r²SCAN gives Cu substituting for Co at the coincidence interface of B20 CoSi(001) with O-terminated α-quartz SiO2(0001) (substituting for Co 1.7 Å from the interface plane, one solute atom per 1.54 nm², matched at 8:7 surface cells, rotated by 0°, SiO2 strained by 2.9% and 1.8%) (remark: not checked against measurements; an idealized interface, with no sites tried inside the SiO2; the partner has distorted; r2SCAN probably overstates its magnetism; the host has moments that may be an artifact; the interface was relaxed in a higher electronic state) a solute segregation energy, referenced to a substitutional site in bulk CoSi (negative values favour segregation) of -1.07 eV.

HISS predicts that Cr_Al in aluminum nitride (AlN) (total magnetic moment 1 μB for q = +2 and 2 μB for q = +1) (remark: such barriers missed their lab check, and real ones can be far lower) has a hole capture barrier Eb (classical, CCD, initial charge state q = +1) of 0.13 eV and a Marcus-theory energy barrier to hole capture, initial charge +1 of 0.13 eV.

rev-vdW-DF2 gives the reaction AlHCl2* → AlHCl* + Cl* on Al/Cu-terminated θ-CuAl2(101) (remark: this method puts whole depositions too far uphill) an energy of reaction with all species adsorbed separately of -0.04 eV.

harmonic transition-state theory on rev-vdW-DF2 gives the Ru(CHD)* → Ru* + CHD* step on Ru(10-11) (chd: 1,3-cyclohexadiene) (remark: this method missed its lab check on barriers; an adsorbate's ring lies on the surface, and has nearly left its metal; DFT didn't follow the whole path) a log10 of the forward rate constant in s⁻¹ at 200 °C of 0.6, a log10 of the forward rate constant in s⁻¹ at 300 °C of 2.7 and a log10 of the forward rate constant in s⁻¹ at 400 °C of 4.2.

r2SCAN ΔSCF gives an added Cl atom (bonded to 2 Zr at 2.53 to 2.61 Å and 1 Ti at 2.54 Å; 2.3 Å into the monoclinic ZrO2(010) from the electrode's outer plane) at Cl on O's site (2.3 Å into the monoclinic ZrO2(010) from the electrode's outer plane) in a stack of TiN(001)–monoclinic ZrO2(010)–TiN(001) sandwich structure (remark: atoms' shifts narrowly missed their lab check; one small model of the interface; the stack has a lower, rebuilt form; includes a wider rearrangement of the stack; the stack's own moments are left out; the oxide's binding energies are probably too high) a Fermi-level-referenced Cl 2p3/2 binding energy (calibrated with one measured line) of 199.89 eV.

HSE06 on r2SCAN geometries gives an O atom (bonded to 1 Ga and 3 Zn; 2.47 Å from the defect) at an O vacancy holding two H (charge +2; as one H on metal and a hydroxyl; the missing O was bonded to 2 In and 2 Zn; nearest metals In at 1.9 Å, Zn at 2.1 Å, Zn at 2.2 Å, Ga at 3.1 Å and In at 3.2 Å) in amorphous In-Ga-Zn-O (In:Ga:Zn = 1:1:4) (remark: such values missed their lab check; a learned potential made the glass) a ¹⁷O NMR quadrupolar coupling parameter C_Q of 3.09 MHz.

HSE gives the Si_Hf–Ti_Hf center in hafnon (hafnium silicate) (charge -1, spin 1/2, about Cs symmetry, nucleus: O with 2 Si at 1.64 to 1.69 Å, 2.84 Å from the atom with the most spin) an oxygen-17 hyperfine interaction tensor eigenvalue closest to zero of -6.48 MHz, a ¹⁷O A-tensor eigenvalue of intermediate magnitude of -6.50 MHz, a ¹⁷O principal hyperfine coupling constant (largest in magnitude) of -14.4 MHz and a core-polarisation term of the isotropic ¹⁷O HFCC of 1.72 MHz.

rev-vdW-DF2 predicts that an ordered monolayer of the carboxylic acid C8H8O2 (R-COOH → RCOO* + H*, R = benzyl, H* on a surface anion) on bare rutile SnO2(110) (4.66 molecules per nm², 2 per cell) (remark: this kind of calculation missed its lab check; sensitive to the slab's thickness; not every molecule is bonded to the surface; protons moved, so the layer isn't quite the equation's product) has a SAM thickness (uncoated surface's top atom to molecules' top atom, H atoms excluded) of 6.7 Å.

rev-vdW-DF2 predicts that substitutional Si at the Ni site 1.4 Å below the Al-terminated NiAl(100) surface (remark: this method missed its lab check on pure metals; the clean slab may be magnetic; metastable, as the impurity lies over 1 eV lower away from the site) has an E_sub (Si from Si(s), Ni to FM Ni(s)) of 1.91 eV.

transition-state theory on rev-vdW-DF2//r2SCAN+rVV10 gives the reaction Ge2H6(g) → Ge2H5* + H* (dissociative adsorption) at neighbouring atoms of two dimers in one row (bare Ge and bare Ge) on clean Si(001)-(2×1) (periodic surface cell, 2.36 nm²) (remark: r2SCAN+rVV10 missed its lab check on barriers) a common logarithm of the rate constant in s⁻¹ for the adsorbed reactant to cross the barrier at 800 °C of 9.5 and a common logarithm of the rate constant in s⁻¹ for the adsorbed reactant to cross the barrier at 1000 °C of 9.8.

HSE06 ΔSCF on r2SCAN+rVV10 geometries gives a C atom (in C8H17CoN2; bonded to 3 H and C; C-C 1.52 Å; one of 4 alike) of the adsorbed product of the step O-H* + Co(iPr-amd)2 → O-Co(iPr-amd)* + HiPr-amd (iPr-amd = N,N'-diisopropylacetamidinato) on hydroxylated α-cristobalite SiO2(101) (single silanols, 4.9 OH/nm²) (areal coverage of 0.61 per square nanometer) (remark: not checked against measurements; the product may have lower forms) a C 1s BE shift from C with 4 bonded H neighbors in CH4 vapor of -0.75 eV.

r²SCAN predicts that a Zn atom (bonded to 4 O; to 5 O without the defect; 2.60 Å from the defect) at an O vacancy holding two H (charge +2; as one H on metal and a hydroxyl; the missing O was bonded to 1 Ga and 3 Zn; nearest metals Ga at 1.6 Å, Zn at 2.1 Å, Zn at 2.1 Å, Zn at 2.6 Å and In at 3.4 Å) in amorphous In-Ga-Zn-O (In:Ga:Zn = 1:3:6) (remark: not checked against measurements; a learned potential made the glass; without the cell's charged background, about 0.2 eV higher per unit of positive charge; with the core hole its sign may differ) has an initial-state chemical shift of the Zn 1s binding energy from its mean in the defect-free film of 0.09 eV and an initial-state Zn 1s core-level binding energy shift relative to the same atom in the defect-free structure of 0.19 eV.

PBEsol on rescaled r2SCAN geometries predicts that He at a vacancy trap on the Co sublattice of cobalt monosilicide (CoSi) [#198] (remark: not checked against measurements) has a base-10 logarithm of the number of vacancies per host atom needed to bind half of the helium atoms at 100 °C of -49.5, a base-10 logarithm of the number of vacancies per host atom needed to bind half of the helium atoms at 400 °C of -27.3 and a base-10 logarithm of the number of vacancies per host atom needed to bind half of the helium atoms at 800 °C of -16.9.

r2SCAN ΔSCF on r2SCAN+rVV10 geometries gives a Ga atom (bonded to 3 C, and to 3 Co of the surface) of intact adsorbed GaMe3 on clean (0001) surface of cobalt (areal coverage of 1.19 per square nanometer) (remark: its lab check passed, but had no case like this; its calibration, in a metal, may not carry over; at best metastable, as a reacted form is lower) a Ga 2p3/2 BE (vs. EF, one-point calibration to experiment) of 1115.70 eV.

r2SCAN+rVV10//rev-vdW-DF2 predicts that the reaction Co(CH3N(CH2)CH2CH2N(CH3)CH3)* → Co* + CH3N(CH2)CH2CH2N(CH3)CH3* on Al/Co-terminated CoAl(110) precovered with 2.2 I per nm² (0.91 nm² cell) (remark: the same calculation in rev-vdW-DF2 missed its lab check on clean surfaces' barriers; the barrier may be too high, as the path starts above the reactants' lowest state; the energy of spin polarization is rev-vdW-DF2's; only an estimate, as no saddle converged; the slab's lower magnetic state isn't used; the clean surface's value is doubtful) has an ETS(covered) − ETS(clean), both relative to the gas phase of -0.03 eV.

RPBE ΔSCF on r2SCAN+rVV10 geometries gives an O atom (in OH; bonded to H, and to 3 Ag of the surface) of the adsorbed product of the step H2O → OH* + H* (H2O dissociates at a bond to H) on clean (111) surface of silver (areal coverage of 0.87 per square nanometer) (remark: not checked against measurements; the product may have lower forms) a work-function-corrected O 1s binding energy shift vs. O with 2 bonded H neighbours in H2O vapour (Φ of the adsorbate-free surface added) of -5.49 eV.